compound & symmetry & case & functional & result \\
\hline
Zr$_{2}$TaVN$_{4}$ & P3m1 & - & PBEsol & G$_{Hill}$ 141.8 GPa; E$_{VRH}$ 366.6 GPa; C11 514.6 GPa; C12 152.4 GPa; C13 189.2 GPa; C33 563.5 GPa \\
Li$_{2}$ZrSe$_{3}$ & C2/m & - & GW (G0W0 from r2SCAN) & calculated VBM–CBM gap 2.04 eV \\
MgCd$_{2}$Hg$_{2}$Te$_{5}$ & R3m & -1% equibiaxial strain in (0001) & PET-OMat-S+D3(BJ) (machine-learned potential) & strain energy E$_{s}$ 1.421 meV per atom; avg. in-plane stress (+ = tension) -0.668 GPa \\
Li$_{3}$SbS$_{4}$ & P$\bar{4}$3m & +0.5% equibiaxial strain in (001) & MACE-MPA-0 (machine-learned potential) & strain energy E$_{s}$ 0.147 meV per atom; avg. in-plane stress (+ = tension) 0.209 GPa \\
Mg$_{5}$SeTe$_{4}$ & I$\bar{4}$m2 & -2% equibiaxial strain in (001) & r2SCAN & V/N 31.7 A^3/atom \\
V$_{2}$RhGa & P4/mmm & - & MACE-MPA-0 (machine-learned potential) & formation energy from the elements -0.35 eV per atom \\
MoN$_{2}$ & P6$_{3}$/mmc & +2.4% [1$\bar{1}$00] uniaxial strain & LDA & calculated VBM–CBM gap 1.05 eV \\
Ca$_{2}$MoO$_{5}$ & C2 & under 6 GPa & LDA & V/N 13.3 A^3/atom \\
Ti$_{6}$HfSiC$_{4}$ & P$\bar{6}$m2 & - & r2SCAN+rVV10+SOC & formation energy from the elements -0.87 eV per atom \\
In$_{3}$GaP$_{3}$Sb & R3m & ε = +3% along [1$\bar{1}$00], all other strain components zero & PET-OMat-S (machine-learned potential) & lowest zone-centre optic mode frequency (negative when imaginary) 38.76 cm-1 \\
Al$_{2}$NP & Pmc2$_{1}$ & -1.5% [010] uniaxial strain & SevenNet-l3i5+D3(BJ) (machine-learned potential) & strain energy E$_{s}$ 1.016 meV per atom; uniaxial stress σ (positive in tension) -1.551 GPa \\
GaAlAsN & P3m1 & - & SCAN & DOS near E$_{F}$ (about ±0.2 eV) 0.066 states/eV per atom \\
Mg$_{2}$Sb$_{3}$As & C2 & - & HSE06 & avg. distance from As to its 4 NNs 2.661 Å; avg. distance from Sb to its 4 NNs 2.827 Å \\
AgCuAl$_{4}$ & R$\bar{3}$m & same cell size and shape as RuCuAl$_{4}$ & LDA & DOS near E$_{F}$ (about ±0.2 eV) 0.272 states/eV per atom \\
Mg2HgZn2Se5 & R3m & - & r2SCAN & direction-averaged hole mass m$_{h}$ (harmonic mean) 0.351 m_0 \\
RbKO2 & C2/c & - & r2SCAN & avg. distance from Rb to its 6 NNs 2.793 Å \\